PbGaIO₆ [P312, No. 149], +0.5% isotropic strain within the (0001) plane by DFT (r2SCAN) (remark: without LO-TO splitting) → highest phonon wavenumber at q = 0 (without LO–TO splitting) 691 1/cm